low-density a-InGaZnO$_4$ (ρ = 5.53 g/cm³), O atom (bonded to 2 In and 1 Zn; 3.48 Å from the defect) at interstitial H (charge +1; as a hydroxyl; nearest metals Zn at 2.4 Å, In at 2.6 Å, In at 2.7 Å, Ga at 2.9 Å and In at 3.4 Å) by DFT (r2SCAN) (remark: such values missed their lab check; a learned potential made the glass; includes a lasting rearrangement of the glass) → NQCC C_Q for ¹⁷O 5.33 MHz, EFG tensor asymmetry 0.32